Calculated properties

We ran HSE06 on orthorhombic InZrSb2 (space group Amm2) and found that its theoretical band-gap energy is 0.00 eV.
We ran HISS on monoclinic strontium orthosilicate (space group P21/m) and found that its theoretical band-gap energy is 7.10 eV.
When a (001) film of VMo (about 12 Å thick ({100} on the underlying cubic axes), with Cr for the outermost Mo) is calculated with LDA, the theoretical band-gap energy is 0.00 eV.
When orthorhombic antimony oxysulfide(100) surface (space group Cmc21) (3.9 Å thick layer) is calculated with HISS+SOC (remark: doubtful: the cells may differ in a second way, such as a distortion that only some of them made, so their differences needn't come from the stated change), the theoretical band-gap energy is 2.35 eV.
When tetragonal AlPt6Hf (space group P4/mmm) is calculated with HSE06, the theoretical band-gap energy is 0.00 eV.
We ran HSE06 on monoclinic Cu2BaO3 (space group P2/m) and found that its theoretical band-gap energy is 0.00 eV.
We ran N12-SX on orthorhombic BiScO3(100) surface (space group Pnma) (8.8 Å thick layer) and found that its theoretical band-gap energy is 3.29 eV.
We ran HSE06 on tetragonal YLa2Mg5(110) surface (space group I4/mmm) (12.9 Å thick layer) and found that its theoretical band-gap energy is 0.00 eV.
We ran HISS on a (101)-oriented film of AgPt4 (~10 Å thick ({531} of the parent cubic lattice), outermost Pt replaced by Pd) and found that its theoretical band-gap energy is 0.00 eV.
When hexagonal CoHfYAs2(11-20) surface (space group P63mc) (8.0 Å thick layer) is calculated with HSE06, the theoretical band-gap energy is 0.21 eV.
When a (11-20) film of SrSn2Ge2 (about 10 Å thick (on the ordered crystal's own axes), with Pb for the outermost Sn) is calculated with SOGGA, the theoretical band-gap energy is 0.00 eV.
When the (010) surface of MgZnS2 (space group Pnma) (5.5 Å film) is calculated with r2SCAN, the theoretical band-gap energy is 2.57 eV.
When a (101)-oriented film of AlAg6 (around 9 Å thick, {771} surface in the parent cubic setting) is calculated with HSE06, the theoretical band-gap energy is 0.00 eV.
When monoclinic Cd6Te3S2Se (space group Cm) is calculated with LDA, the theoretical band-gap energy is 0.33 eV.
When tetragonal Zr5Mg4(100) surface (space group I4/mmm) (14.1 Å thick layer) is calculated with HSE12s, the theoretical band-gap energy is 0.00 eV.
When tetragonal IrNb4Ti4(100) surface (space group I4/mmm) (9.6 Å thick layer) is calculated with r2SCAN, the theoretical band-gap energy is 0.00 eV.
We ran HISS on monoclinic ScYO4 (space group Cm) and found that its theoretical band-gap energy is 6.29 eV.
When orthorhombic ZnCd4Se2Te3(010) surface (space group Imm2) (4.4 Å thick layer) is calculated with optB88-vdW, the theoretical band-gap energy is 1.85 eV.
We ran HSE06 on cubic CrRb3H6 (space group Fm-3m) and found that its theoretical band-gap energy is 4.58 eV.
We ran HSE06 on fluorite-type cobalt disilicide and found that its theoretical band-gap energy is 0.00 eV.
In the lab, Mg0.5Zn0.5O (alloy) shows a band gap of 4.5 eV (film, metastable solid solution). When orthorhombic ordered Mg0.5Zn0.5O(100) surface (space group Pmma) (19.1 Å thick layer) is calculated with HSE12, the theoretical band-gap energy is 4.53 eV.
When monoclinic BiMnCuSe3(100) surface (space group P21/m) (15.1 Å thick layer) is calculated with PBEsol (remark: not the ground state), the theoretical band-gap energy is 0.00 eV.
When Zr2GaN (space group R3m) is calculated with HISS, the theoretical band-gap energy is 0.00 eV.
When hexagonal AlBa2 (space group P-62m) is calculated with HSE03, the theoretical band-gap energy is 0.00 eV.